r2SCAN gives an In atom (bonded to 6 O; 3.32 Å from the defect) at an O vacancy (charge +2; the missing O was bonded to 1 In and 2 Zn; nearest metals Zn at 1.9 Å, Zn at 2.3 Å, In at 2.4 Å, Zn at 3.3 Å and In at 3.3 Å) in amorphous InGaZnO4 cooled from the melt at 270 K/ps (remark: not checked against measurements; a learned potential made the glass; without the cell's charged background, about 0.2 eV higher per unit of positive charge; with the core hole its sign may differ) an initial-state In 1s binding-energy shift (relative to its element's mean in the defect-free film) of 0.20 eV and an initial-state In 1s binding-energy shift (relative to the same atom without the defect) of -0.34 eV.
CCSD(T)//ωB97X-D3(BJ) predicts that the gas-phase ion-pair formation e⁻ + LaMeCl2 → LaCl2⁺ + CH3⁻ + e⁻ (remark: not checked against measurements) has a thermochemical threshold energy at 0 K of 8.64 eV.
RPBE//rev-vdW-DF2 gives the reaction SiCH3* → CH3* + Si* on Si-terminated CoSi2(111) precovered with 16.1 Si per nm² (1.12 nm² cell) an activation barrier from the adsorbed reactant of 2.08 eV, a reverse activation barrier from the separately adsorbed products of 2.23 eV and an energy of the transition state less that on the clean surface, both relative to the gas of 1.13 eV.
r²SCAN+rVV10 predicts that gadolinium-doped wurtzite GaN (33.3% of cation sites) ((0001) film, 0% epitaxial strain, one Ga32Gd16N48 SQS supercell, single-domain state) (remark: not checked against measurements) has a piezoelectric constant e33 of 1.59 C/m², a piezoelectric constant e31 of -0.68 C/m², a piezoelectric constant e15 of -0.39 C/m² and a piezoelectric constant e31,f of a clamped film of -1.51 C/m².
r²SCAN on r²SCAN+rVV10 geometries gives an N atom (bonded to 2 C and Si) of intact adsorbed SiMe3(NEt2) on Ru(0001) with one hcp-bound O atom per four top-layer Ru atoms (2×2 periodicity) (surface concentration Γ = 0.99 nm⁻²) a Bader charge of N (ground state) of -1.52 e.
DD-r²SCAN gives a substitutional In impurity at the Hf site neighboring a missing O atom in monoclinic hafnium(IV) oxide in P21/c, no. 14 (oxygen site having 3 hafnium neighbours, mean distance 2.08 Å, excess of spin-up over spin-down worth 1 μB at charge +2 and 0 μB at charge +1) (remark: such values missed their lab check) a vertical emission energy if radiative (electron capture at charge +2) of 4.43 eV.
scalar-relativistic Hartree-Fock predicts that the isolated neutral Ar–Se diatomic system (collision: head-on, energy: CM frame, electronic state: lowest found) (remark: not checked against measurements) has a distance of closest approach (at 1 eV) of 2.559 Å, a distance of closest approach (at 3 eV) of 2.116 Å, a distance of closest approach (at 10 eV) of 1.629 Å, a distance of closest approach (at 30 eV) of 1.339 Å, a distance of closest approach (at 100 eV) of 1.044 Å and a distance of closest approach (at 300 eV) of 0.768 Å.
ωB97M-V//ωB97X-D3(BJ) gives dissociative electron capture by Mn(OH) to form Mn + OH⁻ in the gas phase (remark: not checked against measurements) a thermochemical threshold energy at 0 K of 1.39 eV.
r2SCAN gives Ta-substituted β-Ga2O3 (C2/m, Ta on Ga sites, Ta/(Ta+Ga) = 8.33 at.%, 3.2×10²¹ cm⁻³) (periodic neutral impurity centers, 6 O in the first coordination shell, pristine r2SCAN lattice vectors, non-SOC calculation) (remark: the same calculation in HSE06 missed its lab check; dopant states pin the Fermi level, so the carrier count is an estimate) an optical effective mass along a (undoped host with as many electrons in rigid bands) of 0.547 m_e, an optical effective mass along b (undoped host with as many electrons in rigid bands) of 0.519 m_e and an optical effective mass normal to a and b (undoped host with as many electrons in rigid bands) of 0.518 m_e.
a collision-limit estimate on ωB97M(2)//PBE0-D3(BJ) predicts that the gas-phase reaction Ti(NCO)(OMe)3 → Ti(OMe)3 + NCO (remark: not checked against measurements) has a log10 of an upper bound on the high-pressure rate constant in s⁻¹ (200 °C) of -27.0, a log10 of an upper bound on the high-pressure rate constant in s⁻¹ (300 °C) of -18.7 and a log10 of an upper bound on the high-pressure rate constant in s⁻¹ (400 °C) of -12.8.
rev-vdW-DF2 predicts that the Al(CH3CH(CH2)CH3)2(acac) adsorbate on the (Al,Sc)-terminated Al3Sc(111) slab (acac: acetylacetonate) (remark: this method missed its lab check) has an adsorption energy (negative if bound) of -1.61 eV and a formation energy (against Al(s), CH4(g), H2O(g) and H2(g)) of 6.93 eV.
CCSD(T)//ωB97X-D3(BJ) predicts that the gas-phase dissociative ionization e⁻ + GeH2(PMe3) → GeH(PMe3)⁺ + H + 2 e⁻ (remark: not checked against measurements) has a thermochemical threshold energy at 0 K of 9.12 eV.
r²SCAN+rVV10 predicts that a coherent rutile TiO2/SnO2 multilayer with periodic (001) stacking (layers alternately 3 and 3 cation planes thick, stress-free, space group Amm2, a ≤ b in the ideal rutile setting) (remark: not checked against measurements; the cell is polar, so this may be a frozen ferroelectric's response; undoped rutile TiO2 comes out much too soft) has an ionic polarization from formal charges of 8.4 μC/cm².
HSE06 ΔSCF on r²SCAN+rVV10 geometries gives a Cl atom (bonded to Si; accepting an H bond from N; Cl-Si 2.21 Å) of intact adsorbed SiHCl3 on amorphous Si3N4 (NH2: 4.3 nm⁻², NH: 4.3 nm⁻²) (surface concentration Γ = 0.86 nm⁻²) (remark: its lab check passed, but had no case like this; one small patch, and a learned potential made the glass; the surface is metastable, as it has a lower form) a core-level Cl 2p3/2 binding energy (from the vacuum level of the adsorbate-free surface, calibrated to one measured line) of 202.72 eV.
r²SCAN+rVV10 gives Y-doped rutile TiO2 with 2 Y replacing Ti and 1 O vacancy per 8 formula units (Imm2 configuration, lowest in energy of those found, (001) film with biaxial strain η = 0%) (remark: not checked against measurements) an effective coordination number of Y of 5.9, a largest displacement of Y from its ideal site of 0.16 Å and a largest displacement of O from its ideal site of 0.26 Å.
rev-vdW-DF2//r²SCAN+rVV10 gives the etch step (*Si)GeH(OH)2 → *Si(OH) + GeH(OH)(g) (GeH(OH) leaving) on H-Si(111) surface with each top Si atom singly terminated (computational cell spanning 1.15 nm² in the surface plane) (remark: r2SCAN+rVV10 missed its lab check on barriers) an activation barrier of 1.01 eV and an overall barrier (largest rise from any state to a later one, desorption included) of 1.01 eV.
RPBE//rev-vdW-DF2 predicts that CH2C adsorbed on Ir(211) (remark: the same calculation in rev-vdW-DF2 missed its lab check) has a formation energy (against CH4(g) and H2(g)) of 1.98 eV.
binary-encounter-Bethe (BEB) theory on Hartree-Fock orbitals with an ωB97M-V threshold gives gaseous ZnMe2(PMe3) (name: dimethyl(trimethylphosphine)zinc) (remark: not checked against measurements) a total electron-impact ionization cross section at 70 eV of 21.4 Å², a total electron-impact ionization cross section at 100 eV of 20.8 Å², a total electron-impact ionization cross section at 200 eV of 16.6 Å², a total electron-impact ionization cross section at 500 eV of 9.92 Å² and a total electron-impact ionization cross section at 1000 eV of 6.11 Å².
B3LYP-D4/C-PCM with no outer waters predicts that aqueous [Mo(H2PO4)(H2O)5]²⁺ (octahedral, quartet, ligand bound by 1 phosphoryl O, protonated at phosphoryl O ×2; ligand, in any protonation state: phosphate) has a O-H bond length of the most positive H of 0.974 Å, a zero-point energy of 431.4 kJ/mol and a coordination number of Mo of 6.
r²SCAN+rVV10 gives a single Mo adatom on W(110) under 1.5% of biaxial tension (remark: this method missed its lab check on metal adatoms) an adsorption energy from the free atom (negative if bound) of -5.402 eV.
HSE06 ΔSCF on r²SCAN+rVV10 geometries predicts that a surface Si atom (bonded to 4 O, and to F of the adsorbate; 1.5 Å below the adsorbate-free surface's top heavy atom) beside intact adsorbed XeF2 on surface of dried amorphous SiO2, with exposed Si atoms under strain and 1.4 free OH per square nanometre (surface concentration Γ = 0.69 nm⁻²) (remark: its lab check passed, but had no case like this; one small patch, and a learned potential made the glass; the surface is metastable, as it has a lower form; at best metastable, as a reacted form is lower) has a core-level Si 2p3/2 binding energy (from the vacuum level of the adsorbate-free surface, calibrated to one measured line) of 109.72 eV and a core-level Si 2p3/2 binding-energy shift (relative to the substrate's own line) of 0.87 eV.
HSE06 gives an N vacancy near the interface of Si2N2O on Si(001) (0.7 Å into the amorphous Si2N2O from interface 2, at a site bonded to 3 Si) (remark: one site in one model; one charge is only metastable; the defect moves or rebonds away from this site; this method missed its lab check; includes rebonding) a vertical level above valence band of Si (charge 0 to +1) of 0.10 eV, a relaxation energy after the vertical transition (charge 0 to +1) of 1.21 eV and a mass-weighted displacement ΔQ between the charge states (+1/0) of 9.9 amu^½ Å.
ωB97M-V//ωB97X-D3(BJ) predicts that the reaction FeCl2(CO)2(g) + e⁻ → FeCl(CO)2⁻(g) + Cl(g) (remark: not checked against measurements; spin-contaminated) has a thermochemical threshold energy at 0 K of 1.66 eV.
a mean-field microkinetic model on rev-vdW-DF2 (worse than guessing on published processes) gives thermal ALD of NiAl on Al/Ni-terminated NiAl(110) using Ni(CH2CHCH2)2, AlI3 and H2 in sequence (doses: 10 Pa for 2 s then 100 Pa for 10 s then 100 Pa for 10 s, with 5 s purges) (remark: this model missed its lab check; growth from the precursor alone may be false; the model has no sink for the precursor's carbon, so any that stays limits growth; self-limited growth, off the film's composition; the precursor alone deposits more if its residues can form a compound) a net Al growth per cycle (300 °C) of 1.2 atoms/nm² and a net Ni growth per cycle (300 °C) of 2.0 atoms/nm².
r2SCAN predicts that the fcc Rh(001) / 15.6 O atoms per nm² / fcc Rh(001) junction (listed from the bottom up, close-packed rows parallel) (remark: this method missed its lab check; an idealized interface) has a work of separation (at the weakest cut) of 1.75 J/m².
PBEsol predicts that a 5-atom Ta cluster on bare GaN(10-10) (unreacted with the surface) (remark: the same calculation in r2SCAN+rVV10 missed its lab check; a larger cell may hold a lower, longer shape; rests on an intact structure that is metastable against reacting with the surface) has an energy of the heaped or upright form less the flat-lying form of 0.51 eV.
PBE0-D3(BJ)//ωB97X-D3(BJ) gives the gas-phase dissociative ionization e⁻ + NHiPr → MeCH=NH⁺ + CH3 + 2 e⁻ (parent molecule: isopropylaminyl radical) (remark: not checked against measurements) a thermochemical threshold energy at 0 K of 10.07 eV.
r2SCAN gives GaAs in F-43m (in shear on (001) along [100], other stresses relaxed) a volume change (at 21% shear strain) of 0.9 %, a volume change (at 24.5% shear strain) of 0.9 %, a volume change (at 28% shear strain) of 0.5 %, a volume change (at 29.9% shear strain) of 0.2 %, a volume change (at 31.5% shear strain) of -0.1 % and a volume change (at 33.2% shear strain) of -0.6 %.
r²SCAN+rVV10 gives the reaction Si-CH3 + HCl → Si-Cl + CH4 of one molecule with one Si-CH3 bond in organosilicate glass (SiCOH) with CH3/Si = 1 (Si22C22O33H66 model) (one typical bond, r = 1.84 Å, θ(Si–C–X) = 110°/111°/112°, nearest neighbors of attacked Si: 3 O and 1 C, of leaving C: 3 H and 1 Si) (remark: barely checked against measurements; the glass is a bond-switching model; probably about 0.2 eV too low, to judge by coupled cluster on molecules) a transition-state energy (relative to the free gas and the empty glass) of 1.61 eV and an activation barrier (from the molecule's lowest state beside the bond) of 2.05 eV.
HSE06 ΔSCF on r²SCAN+rVV10 geometries gives a surface Al atom (bonded to 3 O, and to Ru of the adsorbate; 0.5 Å above the adsorbate-free surface's top heavy atom) beside intact adsorbed Ru(EtCp)2 on Al2O3(0001) (α phase, clean surface) (surface concentration Γ = 0.73 nm⁻²) (remark: its lab check passed, but had no case like this) a core-level Al 2p3/2 binding-energy shift (relative to the substrate's own line) of -0.27 eV.
HSE06 predicts that a W interstitial defect in diamond-cubic germanium in Fd-3m, no. 227 (in the energetically most favorable arrangement on its migration route) (remark: a rival form or path lies close; the same calculation in r2SCAN missed its lab check) has a relaxation volume (charge 0) of 7.4 Å³.
PBEsol on rescaled r²SCAN geometries predicts that an extra H atom in amorphous Mo2C (mean over cells, without zero-point energy) (remark: not checked against measurements; for H in metallic glasses such barriers are mostly above the measured ones; a learned potential made the glass) has an activation energy of permeation (per atom, from H2 gas) of 0.45 eV and an activation energy of diffusion of 0.75 eV.